DFT results

| Formula | Space group | Functional | Remark | Result |
|---|---|---|---|---|
| C18H26N6O10 | P-1 | r2SCAN+rVV10 | - | DOS effective mass m_d* of the conduction band 4.1 m_e; effective density of states for electrons at T = 300 K 2.1e+20 cm⁻³; energy separation to the next conduction band 0.66 eV; hole mass 9.5 m_e; effective hole mass for density of states calculations 9.3 m_e; valence band effective density of states N_v at 300 K 7.1e+20 cm⁻³ |
| Fr2LiCoF6 | C2/m | r2SCAN+U | - | net spin moment 0.0 μB per atom |
| Sc6Cu5Zn | Cmmm | r2SCAN | - | volume-normalized absorption cross section of a small nanosphere in water (400–700 nm) 24 μm²/μm³; volume-normalized absorption cross section of a small nanosphere in water (700–1350 nm) 9.8 μm²/μm³ |
| NbRh2Ir | P4/mmm | r2SCAN | - | (ρλ)_max (worst transport axis) 10.6 ×10⁻¹⁶ Ω m² |
| Ca2Mg5Au3 | Cmc2_1 | r2SCAN | metallic, and in good metals electrons carry most of the heat | B/G 2.71; longitudinal wave velocity 3.69 km/s; shear-wave speed c_s 1.83 km/s; average sound speed v_avg 2.06 km/s; Θ_D 217 K; glass limit of κ_lat 0.51 W m⁻¹ K⁻¹ |
| LaIrSbO | P4/nmm | r2SCAN | - | V/N 20 Å^3/atom |
| CaGa2SnO6 | R-3 | r2SCAN shifted to the HSE06 gap | - | static refractive index n(0) 1.80; high-frequency relative permittivity 3.22; optical constant n at 589 nm 1.82; double refraction at long wavelengths 0.063; birefringence Δn at 589 nm 0.067; Abbe coefficient 46 |
| Y3ScCSb2 | Immm | r2SCAN | - | imaginary dielectric function ε_2 (interband only) at 3 eV 12; imaginary dielectric function ε_2 (interband only) at 5 eV 9.5 |
| LaBiSb2 | P4/mmm | r2SCAN+rVV10 | - | density of electronic states at ε_F 0.55 per eV per atom |
| MnAlGe | Pnma | r2SCAN | - | bulk modulus 71 GPa |
| InSbSe4 | P2/m | r2SCAN+rVV10 | - | absolute value of the nuclear quadrupole coupling constant of antimony 43.9 MHz; highest pure quadrupole resonance frequency of antimony 13.2 MHz |
| Ti2Ir5Si | Pbam | r2SCAN | - | nearest-neighbour Ir–Si distance 2.47 Å; nearest-neighbour Ti–Ir distance 2.64 Å |
| La2Mg2Zn15 | R-3m | r2SCAN | - | spectral width of the hyperbolic regime 0.00 eV; mean imaginary dielectric constant ε₂ due to interband transitions at wavelengths of 800 to 2500 nm 54 |
| Cs2AcPuO6 | Fm-3m | r2SCAN+U | - | net spin moment 0.0 μB per atom |
| BaIr4In2Ge4 | I-42m | r2SCAN shifted to the HSE06 gap | - | static refractive index n(0) 4.42; high-frequency relative permittivity 19.5; optical constant n at 589 nm 4.81; double refraction at long wavelengths 0.410; birefringence Δn at 589 nm 0.168; energy at which direct absorption first reaches 1 per micrometre 0.91 eV |
| Hf2ON2 | P1 | r2SCAN | - | nearest-neighbour Hf–N distance 2.05 Å; nearest-neighbour Hf–O distance 2.11 Å |
| In2CrS4 | Imma | r2SCAN | - | stiffness matrix element C11 113 GPa; stiffness matrix element C12 39.6 GPa; stiffness matrix element C13 59.0 GPa; stiffness matrix element C22 125 GPa; stiffness matrix element C23 70.4 GPa; stiffness matrix element C33 87.7 GPa |
| TaRhPdPt | I-4m2 | r2SCAN | - | unscreened plasma energy of the conduction electrons 4.80 eV; minimum Drude plasma frequency over polarization directions 4.64 eV; solar absorptance of an opaque sample 44 %; visible light transmittance of a 10 nm film 18 %; spectral width of the hyperbolic regime 0.00 eV; mean imaginary dielectric constant ε₂ due to interband transitions at wavelengths of 800 to 2500 nm 32 |
| GdNi9In2 | P4/mbm | r2SCAN | - | nearest-neighbour spacing d(Ni–Ni) 2.36 Å; nearest-neighbour Ni–In distance 2.60 Å; nearest-neighbour Gd–Ni distance 3.00 Å |
| Nb4NiGa | P4/mcc | r2SCAN | - | spectral width of the hyperbolic regime 0.00 eV; mean imaginary dielectric constant ε₂ due to interband transitions at wavelengths of 800 to 2500 nm 52 |
| C5H11IN2OS | P-1 | HSE06 | - | theoretical min. direct gap 4.56 eV; theoretical fundamental gap including spin–orbit effects 4.48 eV; theoretical lowest direct bandgap including spin-orbit interaction 4.48 eV |
| PdPt5Sb2 | Pbam | r2SCAN | - | ε′(633 nm) 5.3; absorptive part ε_2 of the complex permittivity for 633 nm light 31 |
| Zr2TaFe | P4mm | r2SCAN | - | reflectance (λ = 450 nm) 55 %; reflectance (λ = 550 nm) 59 %; reflectance (λ = 633 nm) 62 %; reflectance (λ = 650 nm) 62 % |
| TbRu2Ge2 | I4/mmm | r2SCAN | - | Tb 5d orbital occupancy per atom 1.9; occupied Tb 5d band centre relative to E_F -2.66 eV; Ru 4d orbital occupancy per atom 7.5; occupied Ru 4d band centre relative to E_F -2.24 eV; Ge 4s orbital occupancy per atom 1.3; occupied Ge 4s band centre relative to E_F -9.34 eV |